First-principles data

| Formula | Space group | Theory | Result |
|---|---|---|---|
| PaFe4P12 | Im-3 | r²SCAN | protactinium site moment 0.77 μ_B |
| C12H11Br2CuN3 | P21 | r²SCAN+rVV10 | copper site moment 0.61 μ_B |
| CrSn3Se6 | R3 | r²SCAN+rVV10 | chromium site moment 2.82 μ_B |
| Mn2AlCr3Se8 | R-3m | r²SCAN | manganese site moment 4.24 μ_B; aluminum site moment 0.07 μ_B; chromium site moment 3.05 μ_B |
| Sc5Ag | P4/mmm | r²SCAN | silver site moment 0.04 μ_B |
| Na2PuCl5 | Cmcm | r²SCAN+U | plutonium site moment 4.69 μ_B |
| GdFe2Si2 | I4/mmm | r²SCAN | gadolinium site moment 7.08 μ_B; iron site moment 2.56 μ_B; silicon site moment -0.09 μ_B |
| Mg14NiCrO16 | P4/mmm | r²SCAN+U | nickel site moment 1.44 μ_B; chromium site moment 2.99 μ_B |
| Cu2NpSb2O4Se2 | C2/m | r²SCAN | neptunium site moment 2.67 μ_B |
| SrCeInCl6 | P-31c | r²SCAN+U | cerium site moment 0.99 μ_B |
| Rh2Pt5 | C2/m | r²SCAN | rhodium site moment 1.04 μ_B |
| LaSc2Zr | R3m | r²SCAN | lanthanum site moment 0.05 μ_B |
| CeMoF6 | P312 | r²SCAN+U | cerium site moment 0.95 μ_B; molybdenum site moment 1.76 μ_B |
| Cs3BaCe2S6 | C2/m | r²SCAN+rVV10 | cerium site moment 0.56 μ_B |
| Mn6NiPt | P4/mmm | r²SCAN | nickel site moment 0.30 μ_B; platinum site moment 0.13 μ_B |
| Ca2AlRhO6 | C2/m | r²SCAN | rhodium site moment 0.85 μ_B |
| Eu2ZnCoO2Se2 | P3m1 | r²SCAN | cobalt site moment -2.04 μ_B |
| RbTl2VCl6 | R-3 | r²SCAN+U+rVV10 | vanadium site moment 1.75 μ_B |
| CoPd12Zn3 | P4/mmm | r²SCAN | cobalt site moment 2.30 μ_B |
| CeYC2Br2 | Cm | r²SCAN+rVV10 | cerium site moment 0.80 μ_B |
| CrMoO4 | I41md | r²SCAN+U | chromium site moment 2.41 μ_B; molybdenum site moment 0.67 μ_B |
| Cs3Na2NpCl9 | P-3m1 | r²SCAN+rVV10 | neptunium site moment 2.85 μ_B |
| Al2CrS4 | Fd-3m | r²SCAN | aluminum site moment 0.04 μ_B; chromium site moment 3.27 μ_B |
| Mo3MnB3 | Cmcm | r²SCAN | manganese site moment 2.08 μ_B |